aqueous H2O2/F⁻ oxidation of the Si-H bond of Si(OH)3-H, 3 additional explicit water molecules, 1 M preassociated etchant, stepwise oxidation | ωB97M-V/SMD//B3LYP-D4 (remark: this method missed its lab check; probably too high, as this functional overestimates saddles with a long O-O bond) | gas-phase electronic part of the Gibbs energy barrier at 25 °C -11.0 kJ/mol | continuum solvation part of the Gibbs energy barrier at 25 °C 64.1 kJ/mol | zero-point part of the Gibbs energy barrier at 25 °C -0.1 kJ/mol | thermal enthalpy part of the Gibbs energy barrier at 25 °C -1.2 kJ/mol | entropic (-TΔS) part of the Gibbs energy barrier at 25 °C 51.3 kJ/mol
the gas-phase reaction IrCl3 + H2 → IrHCl2 + HCl | transition-state theory on CCSD(T)//ωB97M-V (remark: not checked against measurements; the program warned about an electronic state; oxidative addition wasn't searched) | log10 of the rate per molecule in s⁻¹ under 100 Pa of the co-reactant (200 °C) 0.3 | log10 of the rate per molecule in s⁻¹ under 100 Pa of the co-reactant (300 °C) 1.1 | log10 of the rate per molecule in s⁻¹ under 100 Pa of the co-reactant (400 °C) 1.7
bare monoclinic ZrO2(001), ordered monolayer of the phosphonic acid C8H19O3P (R-PO(OH)2 → RPO3H* + H*, R = octyl, H* on a surface anion), 2.48 molecules per nm², 2 per cell | rev-vdW-DF2 (remark: this kind of calculation missed its lab check; such tilts were far too large; protons moved, so the layer isn't quite the equation's product; includes a rearrangement of the surface) | mean tilt of the tails from the surface normal 62.5 degrees
clean Rh(111), O atom (in OH; bonded to H, and to 3 Rh of the surface) of the adsorbed product of the step H2O → OH* + H* (H2O dissociates at a bond to H), adsorbed at an areal density of 1.01/nm² | PBEsol ΔSCF on r2SCAN+rVV10 geometries (remark: not checked against measurements; the product may have lower forms) | core-level O 1s binding-energy shift (relative to O bonded to 2 H in gaseous H2O, after adding the adsorbate-free surface's work function) -3.23 eV
IrSi (Pnma), Zn interstitial defect | RPBE on r2SCAN geometries (remark: not checked against measurements) | solution energy (against bulk Zn) 2.15 eV
OH-terminated monoclinic HfO2(001) (7.6 bridging OH nm⁻²), band of the O-H stretch of hydrogen-bonded OH bonded to two Hf (the higher in wavenumber of 2 such; one mode per cell) at the reacting site after the step O-H* + (O)2HfCl2* → (O)3HfCl* + HCl (earlier: HfCl4 binds at O-H and loses Cl as HCl, then the grafted group loses Cl as HCl to another O-H; one surface proton had also moved), lateral cell size 1.1 nm² | r2SCAN+rVV10 (remark: such values missed their lab check in r2SCAN+rVV10; the product may have lower forms; rough for a hydrogen-bonded group) | anharmonic wavenumber (Morse estimate) 3267 cm-1
zincite (ZnO), Ag substitutional on Zn next to a Li substitutional on Zn, charge 0, spin 1, about Cs symmetry, nucleus: Li with 4 O at 1.94 to 2.05 Å, part of the defect, 3.36 Å from the atom with the most spin | DD-PBE0 on HSE06 geometries | isotropic ⁷Li hyperfine coupling a -0.64 MHz | axial ⁷Li hyperfine coupling b (A∥ = a + 2b) 0.92 MHz | quadrupole coupling eQVzz/h of ⁷Li -0.10 MHz | net spin on the atom (in its Voronoi cell) -0.001 electrons
clean Si(100)-p(2×2) with buckled dimers, C atom (in C6H18N3Ti; bonded to 3 H and N; C-N 1.44 Å; one of 5 alike) of the adsorbed product of the step Ti(NMe2)4 → Ti(NMe2)3* + NMe2*, adsorbed at an areal density of 0.85/nm² | HSE06 ΔSCF on r2SCAN+rVV10 geometries (remark: not checked against measurements; the product may have lower forms) | core-level C 1s binding-energy shift (relative to C bonded to 3 H and N in gaseous Ti(NMe2)4, a mean over 8 such atoms) 0.22 eV
C absorbed interstitially beneath the Si-terminated (021) surface of C49 TiSi2, axes a < c < b, 1.2 C atoms/nm², most stable site up to 2.37 Å deep | rev-vdW-DF2 (remark: the real surface would probably be partly covered by its own adatoms) | vibrational frequency of C in the fixed host (lowest of three modes) 385 cm⁻¹ | vibrational frequency of C in the fixed host (middle of three modes) 679 cm⁻¹ | vibrational frequency of C in the fixed host (highest of three modes) 682 cm⁻¹
amorphous InGaO_x (In/Ga = 1/2), Ga atom (bonded to 5 O at 1.90 to 1.97 Å), defect-free, melt-quenched sample 8 | r²SCAN (remark: such values missed their lab check; a learned potential made the glass) | quadrupole coupling C_Q of ⁷¹Ga 14.8 MHz | field-gradient asymmetry η 0.46
Pd_Ru defect 4.4 Å below the Ru(10-11) surface | r2SCAN+rVV10 on rescaled rev-vdW-DF2 geometries (remark: the same calculation in rev-vdW-DF2 missed its lab check on pure metals) | substitution energy (Pd taken from solid Pd, Ru returned to solid Ru) 0.55 eV
hydroxylated anatase TiO2(001), with 4.7 terminal OH per nm², surface O atom (bonded to Ti, and to Ti of the adsorbate; 0.1 Å above the adsorbate-free surface's top heavy atom) beside the adsorbed product of the step O-TiF3* + H2O → O-TiF2(OH)* + HF (earlier: TiF4 binds at O-H and loses F as HF), coverage 0.78 per nm² | PBEsol ΔSCF on r2SCAN+rVV10 geometries (remark: its lab check passed, but had no case like this; the real surface's full reconstruction is left out; the product may have lower forms) | core-level O 1s binding energy (from the vacuum level of the adsorbate-free surface, calibrated to one measured line) 535.88 eV | core-level O 1s binding-energy shift (relative to the substrate's own line) 0.19 eV
O vacancy near the interface of amorphous HfO2 on single-layer WS2, HfO2 (amorphous), 3.0 Å in from interface 2, site with hafnium coordination 4, μe at the valence band top of WS2 (monolayer), energy referred to O2 molecules | r2SCAN+rVV10 (remark: one site in one model; a nearby site is lower; a lower state of another sort isn't counted; a lower structure may be missing; not checked against measurements) | formation energy (charge +2) 2.75 eV
TaN (P-62m), Ge interstitial defect | optB86b-vdW on r2SCAN geometries (remark: not checked against measurements; may not be converged with the cell's size; it pushes an atom of N off its site) | solution energy (against bulk Ge) 7.36 eV
an O vacancy with 2 Y in place of 2 Hf beside it near the interface of monoclinic HfO2(001) on amorphous SiO2, 0.2 Å into the monoclinic HfO2 from interface 1 | HISS (remark: one site in one model; a metastable level in HSE06; the same calculation in HSE06 missed its lab check) | transition level above valence band of monoclinic HfO2 (-1/-2) 3.96 eV
clean W(110), band of the antisymmetric W-C stretch of C bonded to O, Ru and three W (one mode per cell) at the reacting site after the step Ru(dmbd)(CO)3 → Ru(dmbd)(CO)2* + CO* (dmbd = 2,3-dimethylbutadiene), lateral cell size 1.1 nm² | r2SCAN+rVV10 (remark: the product may have lower forms) | mean length of the stretching bonds 2.138 Å | Cartesian force constant between the bond's two atoms (along the bond) 6.5 eV/Å² | share of the named motion in the band 23 %
monoclinic β-Ga2O3 (C2/m) with 8.33% of the Ga atoms replaced by Pb (3.2×10²¹ cm⁻³), uncharged dopants in a regular array, each next to 6 oxygen atoms, r2SCAN lattice as before doping, mirror-only site symmetry, SOC ignored | TASK on r2SCAN geometries (remark: not checked against measurements; its carriers are neither clearly free nor bound) | calculated mean energy of the majority-spin Pb s level in the gap (above the valence band edge) 2.47 eV | calculated bottom of the majority-spin Pb s level in the gap (above the valence band edge) 2.04 eV | calculated top of the majority-spin Pb s level in the gap (above the valence band edge) 2.64 eV | filling of the majority-spin Pb s level in the gap 99 % | share on Pb of the majority-spin Pb s level in the gap 39 %
amorphous indium gallium zinc oxide with an atomic ratio of In:Ga:Zn = 1:4:1, O atom (of a hydroxyl; neighbours Ga at 1.87 Å (which has 4 O), In at 2.25 Å (6 O); H at 0.971 Å; 0.97 Å from the defect) at interstitial H (charge +1; as a hydroxyl; nearest metals Ga at 2.3 Å, In at 2.8 Å, Ga at 3.0 Å, Zn at 3.1 Å and Ga at 3.2 Å) | r2SCAN with half a core hole (remark: such values missed their lab check; a learned potential made the glass; includes a lasting rearrangement of the glass) | shift of the onset of the O K-edge absorption (relative to the same atom without the defect) 2.40 eV | shift of the centroid of the O K-edge absorption (relative to the same atom without the defect) 0.83 eV
amorphous SiBCN containing 8 atomic percent hydrogen (modeled as Si28B24N54C8H10), reaction Si-C + CH3OH → Si-OCH3 + H-C of one molecule with one Si-C bond, at one 1.77 Å bond picked for a low product, with the attacked Si bonded to 2 N and 1 C, and the leaving C to 1 B and 2 Si at angles of 110° and 117° to the bond, in the product | r2SCAN+rVV10 (remark: the glass is a bond-switching model; other bonds change too; the molecule splits at another bond first; the attacked bond doesn't fully break) | Bader charge of the attacked Si 3.04 e | Bader charge of the leaving C -2.09 e | Bader charge of the molecule's O -1.38 e | Bader charge of the transferred H 0.06 e
a 6-atom Cu cluster on bare Ge(100), with buckled dimers (p(2×2)), lowest form found, unreacted with the surface | HSE06+D3(BJ)//r2SCAN+rVV10 (remark: the same calculation in r2SCAN+rVV10 missed its lab check; an atom lies within the surface; rests on an intact structure that is metastable against reacting with the surface) | binding energy per atom against free atoms (positive if bound) 2.95 eV
In on Hf's site near the interface of amorphous HfO2 on amorphous In3GaZn2O8, 5.6 Å into the amorphous HfO2 from interface 2, at a site bonded to 6 O | HSE (remark: one site in one model; a metastable level; this method missed its lab check) | transition level above valence band of amorphous In3GaZn2O8 (0/-1) 1.12 eV | transition level below conduction band of amorphous In3GaZn2O8 (0/-1) 1.14 eV | transition level above valence band of amorphous HfO2 (0/-1) 1.03 eV | transition level below conduction band of amorphous HfO2 (0/-1) 4.52 eV
periclase (MgO), N substitutional on O next to a N substitutional on O, charge -1, spin 1/2, about D2h symmetry, nucleus: O with 6 Mg at 2.10 to 2.13 Å, 3.01 Å from the atom with the most spin, mean of 2 alike | DD-PBE0 on HSE06 geometries | isotropic ¹⁷O hyperfine coupling a -6.78 MHz | axial ¹⁷O hyperfine coupling b (A∥ = a + 2b) -3.19 MHz | quadrupole coupling eQVzz/h of ¹⁷O -0.19 MHz | net spin on the atom (in its Voronoi cell) 0.018 electrons
HfN(100) surface carrying 1.2 adsorbed fluorine atoms per nm², with no adsorbates beforehand, reaction F(g) → F(surface), lateral cell area of 0.81 nm² | RPBE//r2SCAN+rVV10 (remark: not checked against measurements) | mean reaction energy (from zero up to this coverage) -5.98 eV
amorphous indium gallium zinc oxide with an atomic ratio of In:Ga:Zn = 1:1:2, In atom (neighbours O at 2.07, 2.15, 2.18, 2.22, 2.23 and 2.33 Å; nearest metal Zn at 2.99 Å; 4.77 Å from the defect) at an O vacancy holding one H (charge 0; as H on metal; the missing O was bonded to 2 In and 2 Zn; nearest metals In at 2.0 Å, Zn at 2.1 Å, In at 2.2 Å, Zn at 2.2 Å and Zn at 3.5 Å) | r²SCAN (remark: a learned potential made the glass; this form is never the stable one in HSE06) | net s spin on the atom (in its PAW sphere) 0.002 electrons | net p spin on the atom (in its PAW sphere) 0.000 electrons | net d spin on the atom (in its PAW sphere) 0.000 electrons
one additional B atom incorporated in an amorphous W2N matrix, in one cell, at the highest saddle of the easiest endless path, with nearby atoms W 2.05, W 2.12, W 2.14, W 2.17, W 2.21 Å away, without zero-point energy | RPBE on rescaled r2SCAN geometries (remark: not checked against measurements; for H in metallic glasses such barriers are mostly above the measured ones; a learned potential made the glass) | activation energy of permeation (per atom, from α-rhombohedral B) 1.23 eV | activation energy of diffusion 3.24 eV
amorphous In-Zn oxide (In:Zn = 1:1), O atom (neighbours Zn at 1.93 Å (which has 4 O), Zn at 2.04 Å (4 O), In at 2.21 Å (5 O), In at 2.47 Å (6 O); 2.46 Å from the defect) at an O vacancy (charge 0; the missing O was bonded to 2 In and 2 Zn; nearest metals Zn at 1.7 Å, In at 1.8 Å, In at 2.1 Å, Zn at 2.3 Å and Zn at 3.0 Å), 1 eV broadening, energy scale calibrated to ZnO's measured peak | LAK with a full core hole on r2SCAN geometries (remark: such values missed their lab check; a learned potential made the glass) | onset of the O K-edge absorption (where the cross-section reaches 0.25 Mb) 531.54 eV | centroid of the O K-edge absorption (over 528 to 548 eV) 537.93 eV | peak energy of the O K-edge absorption (1st of 2 peaks) 533.0 eV | peak energy of the O K-edge absorption (2nd of 2 peaks) 537.9 eV
Si0.5Ge0.5(100) surface with OH on the dimer Si and H on the dimer Ge, in a zigzag pattern along each row, band of the O-H stretch of hydrogen-bonded OH bonded to Si (2 modes per cell) at the reacting site after the step O-H* + MoO2Cl2 → O-MoO2Cl* + HCl, lateral cell size 1.2 nm² | GGA-PBEsol (remark: one random arrangement of the alloy; the product may have lower forms) | harmonic wavenumber (intensity-weighted mean) 3515 cm-1
reaction Ni(iPr-dad)2* → Ni(CH3CH(CH3)NCHCHNC(CH3)CH3)(iPr-dad)* + H* on Ni/Si-terminated NiSi(111) precovered with 1.3 N(CH3)2 per nm², 1.54 nm² cell, iPr-dad: 1,4-diisopropyl-1,4-diazabutadiene | RPBE//rev-vdW-DF2 (remark: any barrier to entering the layer is left out) | energy of the transition state relative to the gas-phase reactant 1.64 eV
non-polar orthorhombic Hf0.5Zr0.5O2 (space group Pbcn), on a (011) polar-phase template at +2% epitaxial strain, in its own energetically favored orientation, one Hf16Zr16O64 quasirandom configuration | r²SCAN (remark: not checked against measurements) | energy relative to the polar Pca21 film 65.7 meV per formula unit
Si3Ge (P-4m2) doped with beryllium to 7.5×10²⁰ cm⁻³ (2.08% of the silicon sites), ordered alloy, charge-neutral dopants repeated periodically, Si_2Ge_2-coordinated site, cell at the pristine-host r2SCAN lattice, site symmetry mm2 (C2v), spin-orbit omitted | LAK on r2SCAN geometries (remark: not checked against measurements; another form is close in energy, and other methods may prefer it) | Fermi level below the valence band edge 0.377 eV | Fermi level below the conduction band edge 1.207 eV
clean Al(111), ordered monolayer of the thiol C12H10S (R-SH → RS* + ½ H2, R = biphenyl-4-yl), packing density 4.84 molecules/nm², 2 per supercell | optB88-vdW on rev-vdW-DF2 geometries (remark: not checked against measurements; noisy by about 0.05 eV) | work function of the uncoated surface 4.21 eV
Ta at the Ru(0001)/N-terminated wurtzite AlN(000-1) coincidence interface, solute coverage 1 atom per 0.76 nm², 4:3 coincidence cell, 30° rotation, AlN strained 0.5% and 0.5% | GGA-PBEsol (remark: the same calculation in r2SCAN missed its lab check; an idealized interface, with no sites tried inside the AlN) | Rice-Wang change in the work of separation per solute atom (negative if embrittling) (solute on the Ru fracture surface) 1.20 eV